{"formula": "lithium indium sulfide (LiInS₂)", "sg": "Pna2₁", "xc": "MPB, on r2SCAN with the gap of HSE06", "shortest anomalous-dispersion wavelength λ_min of a waveguide [nm]": 771}